{"formula": "GeAs", "sg": "Cmc21", "xc": "r2SCAN meta-GGA", "formation enthalpy [eV/atom]": -0.06}
{"formula": "CrSi2O7", "sg": "C2", "xc": "r2SCAN meta-GGA", "formation enthalpy [eV/atom]": -2.45}
{"formula": "NdUO4", "sg": "I41/amd", "xc": "r2SCAN meta-GGA", "formation enthalpy [eV/atom]": -3.67}
{"formula": "Y8SiTe7Br2", "sg": "P-1", "xc": "r2SCAN+rVV10", "formation enthalpy [eV/atom]": -1.62}
{"formula": "CsIn4As3Se2", "sg": "P42/mmc", "xc": "r2SCAN+rVV10", "formation enthalpy [eV/atom]": -0.66}
{"formula": "Al5O6(AsO4)", "sg": "Pmn21", "xc": "r2SCAN meta-GGA", "formation enthalpy [eV/atom]": -2.85}
{"formula": "NiAs-type BaO", "measured": "BaO (Fm-3m): formation enthalpy = -558 kJ/mol (298 K)", "xc": "DFT (PBEsol)", "formation enthalpy [eV/atom]": -2.59}
{"formula": "LaNiIn", "sg": "P-62m", "xc": "r2SCAN meta-GGA", "formation enthalpy [eV/atom]": -0.50}
{"formula": "Zr2MoMnGe2", "sg": "P-4m2", "xc": "r2SCAN meta-GGA", "formation enthalpy [eV/atom]": -0.61}
{"formula": "Cu2MoO4", "sg": "C2/c", "xc": "r2SCAN+U", "formation enthalpy [eV/atom]": -1.32}
{"formula": "K3CuS2", "sg": "R-3c", "xc": "r2SCAN+rVV10", "formation enthalpy [eV/atom]": -1.08}
{"formula": "HfSnO4", "sg": "Pnc2", "xc": "r2SCAN+rVV10", "formation enthalpy [eV/atom]": -2.87}
{"formula": "Sr3Mg4ON4", "sg": "R-3m", "xc": "r2SCAN meta-GGA", "formation enthalpy [eV/atom]": -1.22}
{"formula": "Cs2CrO4", "sg": "Pnma", "measured": "formation enthalpy = -2.116 eV/atom (298 K)", "xc": "r2SCAN meta-GGA", "formation enthalpy [eV/atom]": -2.17}
{"formula": "HfZnAs2", "sg": "I-42d", "xc": "HSE06 hybrid DFT", "formation enthalpy [eV/atom]": -0.42}
{"formula": "HfZr2PS4", "sg": "R-3m", "xc": "r2SCAN meta-GGA", "formation enthalpy [eV/atom]": -1.72}
{"formula": "LiTiSiN3", "sg": "Cc", "xc": "r2SCAN meta-GGA", "formation enthalpy [eV/atom]": -1.36}
{"formula": "Hf2Ta2GaC3", "sg": "R-3m", "xc": "r2SCAN meta-GGA", "formation enthalpy [eV/atom]": -0.78}
{"formula": "Tl23Cu8MoBr48", "sg": "P-1", "xc": "r2SCAN+U+rVV10", "formation enthalpy [eV/atom]": -0.74}
{"formula": "Th3PaC4", "sg": "C2/m", "xc": "r2SCAN+rVV10", "formation enthalpy [eV/atom]": -0.47}
{"formula": "RuPt3", "sg": "R-3m", "xc": "r2SCAN meta-GGA", "formation enthalpy [eV/atom]": 0.01}
{"formula": "cubic ZnIn2S4", "sg": "Fd-3m", "xc": "r2SCAN+rVV10", "formation enthalpy [eV/atom]": -0.84}
{"formula": "spinel AlV2O4", "sg": "Fd-3m", "xc": "r2SCAN meta-GGA", "formation enthalpy [eV/atom]": -2.83}
{"formula": "LiPtRhO4", "sg": "P21/m", "xc": "r2SCAN meta-GGA", "formation enthalpy [eV/atom]": -1.13}